DFT results

| crystal | system | method | remark | result |
|---|---|---|---|---|
| gaseous La(iPrCp)3⁺ | doublet, rearranged, cation of: tris(isopropylcyclopentadienyl)lanthanum | ωB97X-D3(BJ) | - | ZPE correction 13.829 eV |
| gaseous MoO(acac)2⁻ | quartet, anion of: bis(acetylacetonato)oxomolybdenum | ωB97X-D3(BJ) | a ground state's spin is unsure | ZPE correction 6.147 eV |
| gaseous La(iPr-fmd)⁻ | doublet, anion of: (N,N'-diisopropylformamidinato)lanthanum | ωB97X-D3(BJ) | - | ZPE correction 5.862 eV |
| gaseous SnCl2(NEt2)⁺ | singlet, in loosely held pieces, cation of: dichloro(diethylamido)tin | ωB97X-D3(BJ) | - | ZPE correction 3.897 eV |
| gaseous HfOF2 | name: difluorooxohafnium | ωB97X-D3(BJ) | - | ZPE correction 0.166 eV |
| gaseous SeI3⁺ | singlet, cation of: selenium triiodide | ωB97X-D3(BJ) | - | ZPE correction 0.065 eV |
| gaseous W(OH)⁺ | quintet, cation of: hydroxotungsten | ωB97X-D3(BJ) | - | ZPE correction 0.325 eV |
| gaseous Hf(OMe)4⁺ | doublet, cation of: tetramethoxohafnium | ωB97X-D3(BJ) | - | ZPE correction 4.472 eV |
| gaseous CoO⁻ | quintet, anion of: cobalt monoxide | ωB97X-D3(BJ) | a ground state's spin is unsure | ZPE correction 0.053 eV; harmonic wavenumber (ωe) 848 cm-1 |
| gaseous MoMe2⁺ | quartet, cation of: dimethylmolybdenum | ωB97X-D3(BJ) | - | ZPE correction 1.868 eV |
| gaseous FeCl2(CO)3 | name: tricarbonyldichloroiron | ωB97X-D3(BJ) | a ground state's spin is unsure | ZPE correction 0.617 eV |
| gaseous N2O⁻ | doublet, anion of: nitrous oxide | ωB97X-D3(BJ) | the ion is at best metastable | ZPE correction 0.211 eV |
| gaseous TaO(OMe)3⁻ | doublet, anion of: trimethoxooxotantalum | ωB97X-D3(BJ) | the ion is at best metastable | ZPE correction 3.434 eV |
| gaseous ZrF2(OH)2⁻ | doublet, anion of: difluorodihydroxozirconium | ωB97X-D3(BJ) | the ion is at best metastable | ZPE correction 0.755 eV; lowest harmonic frequency 81 cm-1; highest ν_harm 4007 cm-1 |
| gaseous GaCl(NEt2) | name: chloro(diethylamido)gallium | ωB97X-D3(BJ) | - | ZPE correction 3.829 eV |
| gaseous W(NtBu)2⁺ | doublet, cation of: bis(tert-butylimido)tungsten | ωB97X-D3(BJ) | - | ZPE correction 6.959 eV |
| gaseous AlCl2(NH3)⁺ | singlet, cation of: amminedichloroaluminium | ωB97X-D3(BJ) | - | ZPE correction 1.171 eV; highest ν_harm 3523 cm-1 |
| gaseous InH(NEt2)⁺ | singlet, cation of: (diethylamido)hydridoindium | ωB97X-D3(BJ) | - | ZPE correction 3.968 eV |
| gaseous IrO2Br2⁻ | singlet, anion of: dibromodioxoiridium | ωB97X-D3(BJ) | - | ZPE correction 0.203 eV; lowest harmonic frequency 61 cm-1; highest ν_harm 1077 cm-1 |
| gaseous CoCp(NH3)⁺ | quartet, cation of: ammine(cyclopentadienyl)cobalt | ωB97X-D3(BJ) | - | ZPE correction 3.359 eV |
| gaseous TeH(NMe2)⁻ | doublet, in loosely held pieces, anion of: (dimethylamido)hydridotellurium | ωB97X-D3(BJ) | - | ZPE correction 2.278 eV |
| gaseous GeH2F2⁺ | doublet, cation of: difluorogermane | ωB97X-D3(BJ) | - | ZPE correction 0.417 eV; lowest harmonic frequency 236 cm-1; highest ν_harm 2244 cm-1 |
| gaseous IrF3(OH)⁺ | singlet, cation of: trifluoro(hydroxo)iridium | ωB97X-D3(BJ) | a ground state's spin is unsure | ZPE correction 0.590 eV; lowest harmonic frequency 126 cm-1; highest ν_harm 3543 cm-1 |
| gaseous CrBr3⁺ | triplet, cation of: chromium tribromide | ωB97X-D3(BJ) | a ground state's spin is unsure | ZPE correction 0.082 eV |
| gaseous HfCl3(OtBu) | name: (tert-butoxo)trichlorohafnium | ωB97X-D3(BJ) | - | ZPE correction 3.535 eV |
| gaseous RhO(OH)2⁻ | singlet, anion of: dihydroxooxorhodium | ωB97X-D3(BJ) | a ground state's spin is unsure | ZPE correction 0.792 eV; lowest harmonic frequency 118 cm-1; highest ν_harm 3840 cm-1 |
| gaseous WCp | name: (cyclopentadienyl)tungsten | ωB97X-D3(BJ) | a ground state's spin is unsure; a structure keeps a stray imaginary mode | ZPE correction 2.245 eV |
| gaseous RuMeCl | name: chloro(methyl)ruthenium | ωB97X-D3(BJ) | a ground state's spin is unsure | ZPE correction 0.955 eV; highest ν_harm 3117 cm-1 |
| gaseous AlH2(nBu) | name: butyldihydridoaluminium | ωB97X-D3(BJ) | - | ZPE correction 3.713 eV |
| gaseous GaMe(OH2)⁻ | doublet, in loosely held pieces, anion of: aqua(methyl)gallium | ωB97X-D3(BJ) | more diffuse functions might bind the anion more; the ion is at best metastable | ZPE correction 1.544 eV; lowest harmonic frequency 32 cm-1; highest ν_harm 3793 cm-1 |
| gaseous WCl5(OH2) | name: aquapentachlorotungsten | ωB97X-D3(BJ) | - | ZPE correction 0.881 eV |
| gaseous Ni(NH2)2⁻ | doublet, anion of: diamidonickel | ωB97X-D3(BJ) | a structure keeps a stray imaginary mode | ZPE correction 1.262 eV; highest ν_harm 3629 cm-1 |